compound, space group, system, theory, remark, result
gaseous AlI, -, name: aluminium monoiodide, r2SCAN-D4//ωB97X-D3(BJ), -, adiabatic ionization energy 8.50 eV
reaction Nb(SH)2(g) → Nb(SH)(g) + SH(g), -, -, PBE0-D3(BJ)//ωB97X-D3(BJ), not checked against measurements, bond dissociation energy at 0 K 3.64 eV
Ni, -, Y_Ni, DFT-PBEsol, -, local moment on the solute -0.1 μB; change in the total moment from the defect -3.6 μB
diamond cubic Si, Fd-3m, "Ag on Si's site, in its lowest form at each charge", DFT (r2SCAN), the spin is unsure, "relaxation volume (charge -1, Fermi level at the valence band top) 3.4 Å³; relaxation volume (charge -1, Fermi level at the conduction band bottom) 6.2 Å³; slope of the formation energy with tensile biaxial strain in the (001) plane (charge -1, Fermi level at the valence band top, minimum over orientations) -175 meV/%; slope of the formation energy with tensile biaxial strain in the (001) plane (charge -1, Fermi level at the valence band top, maximum over orientations) 49 meV/%; slope of the formation energy with tensile strain under uniaxial stress along [110] (charge -1, Fermi level at the valence band top, minimum over orientations) -82 meV/%; slope of the formation energy with tensile strain under uniaxial stress along [110] (charge -1, Fermi level at the valence band top, maximum over orientations) 23 meV/%"
an isolated pair of neutral Cu and Re atoms, -, "lowest electronic state found, relative to the separate atoms", scalar-relativistic r2SCAN, "not checked against measurements; lacks spin-orbit coupling, which matters here", interaction energy (1 Å apart) 149.0 eV; interaction energy (1.1 Å apart) 91.19 eV; interaction energy (1.2 Å apart) 56.38 eV; interaction energy (1.3 Å apart) 34.94 eV; interaction energy (1.4 Å apart) 21.70 eV; interaction energy (1.5 Å apart) 13.34 eV
regular Si-Si bond with added H and Cl near the interface of SiO2 on Si(001) (model 2), -, "z = 1.9 Å into Si, with z = 0 at interface 1", hybrid DFT (HSE06), one site in one model, net spin moment (charge state +2) 0.00 μB
gas-phase reaction e + CF2ClBr → CFClBr + F⁺ + 2e, -, -, B2GP-PLYP-D3(BJ)//ωB97X-D3(BJ), this method's mean absolute error is over its lab check's limit, thermochemical threshold energy at 0 K 22.12 eV
"(benzene)(1,3-cyclohexadiene)ruthenium adsorbed on α-cristobalite SiO2(101) with 2.4 OSiMe3 and 2.4 OH per nm²", -, "molecular adsorption, coverage 0.61 nm⁻²", RPBE-D3//r2SCAN+rVV10, not checked against measurements; one of several forms of this termination, adsorption energy (negative if bound) -0.57 eV
HCOOH* → HCOO* + H* on Ru(0001) precovered with 9.8 CO/nm², -, surface cell area 1.02 nm², harmonic transition-state theory on RPBE//rev-vdW-DF2, -, "log10 of the forward rate constant in s⁻¹ (200 °C) 3.5; log10 of the forward rate constant in s⁻¹ (300 °C) 5.1; log10 of the forward rate constant in s⁻¹ (400 °C) 6.2; log10 of the backward rate constant in s⁻¹ (300 °C, per site at unit coverages) 5.0"
[VCl2(OH)(H2O)3]⁺ dissolved in water, -, "doublet state, octahedral geometry", B3LYP-D4/C-PCM with no outer waters, -, shortest bond length from V to Cl 2.297 Å; longest bond length from V to Cl 2.305 Å; bond length from V to hydroxide 1.694 Å; shortest bond length from V to water 2.006 Å; longest bond length from V to water 2.133 Å
amorphous InGaZnO4 (cooled at 3 K/ps), -, "12 O atoms (those within 4 Å of the defect) at an O vacancy (charge 0; the missing O was bonded to 2 In and 1 Ga; nearest metals Ga at 1.6 Å, In at 1.8 Å, In at 2.4 Å, Ga at 3.3 Å and Zn at 3.4 Å)", DFT (r2SCAN), not checked against measurements; a learned potential made the glass, mean initial-state O 1s binding-energy shift (relative to the same atoms without the defect) -0.07 eV
clean Pt(111) surface, -, "one impact of a neutral 4 eV Xe atom, incident axis tilted 45° from the surface normal, two top-layer Pt atoms 0.94 and 1.90 Å off axis, slab T = 0 K, depth from the top host atom (+ below, − above)", r2SCAN molecular dynamics, "the total energy wasn't well conserved; one trajectory, not a mean", gain in potential energy (at 1.3 fs) -0.07 eV; gain in potential energy (at 27.2 fs) -0.10 eV; gain in potential energy (at 53.6 fs) -0.13 eV; gain in potential energy (at 80.1 fs) -0.05 eV; gain in potential energy (at 107.3 fs) 0.55 eV; gain in potential energy (at 125.1 fs) 1.14 eV
"HfO2(-111) (monoclinic, hydroxylated, 2.3 terminal OH nm⁻² + 2.3 bridging OH nm⁻²)", -, "Si atom (in C3H9Si; bonded to 3 C, and to O of the surface) of the adsorbed product of the step O-H* + SiMe3(NMe2) → O-SiMe3* + HNMe2, surface coverage 0.76 nm⁻²", r2SCAN+rVV10, the product may have lower forms, shortest bond length Si-C 1.86 Å; longest bond length Si-C 1.88 Å; bond length Si-O (to the surface) 1.66 Å; height above the adsorbate-free surface's top heavy atom 1.0 Å
FE Hf0.5Zr0.5O2(111) (Pca2_1) between (111)-oriented molybdenum plates with no voltage across them, -, "t_FE = 6 cation layers, cation-ordered, Mo (bcc) strained to the FE, abrupt interfaces, single domain, P referenced to Fm-3m fluorite", LDA on r2SCAN+rVV10 geometries, the same calculation in HSE06 missed its lab check; the electrode is strained by up to 7.2%, electron barrier (interface that the polarization points away from) 0.69 eV; electron barrier (interface that the polarization points toward) 0.92 eV; hole barrier (interface that the polarization points away from) 3.30 eV; hole barrier (interface that the polarization points toward) 3.07 eV
the reaction MoCl4* → MoCl3* + Cl* on Si-terminated hexagonal MoSi2(10-11), -, -, r2SCAN+rVV10//rev-vdW-DF2, "the same calculation in rev-vdW-DF2 missed its lab check; the surface itself rearranges; the barrier may be too low, as DFT didn't follow the whole path", activation barrier from the adsorbed reactant 0.19 eV; energy of the transition state relative to the gas-phase reactant -2.28 eV
solid C2H4Cl6Si2 (SMILES Cl[Si](Cl)(Cl)CC[Si](Cl)(Cl)Cl), -, "molecular solid, P21/c, 2 f.u. per primitive cell", rev-vdW-DF2, this method missed its lab check on differences between like compounds, change in zero-point energy on sublimation -1.6 kJ/mol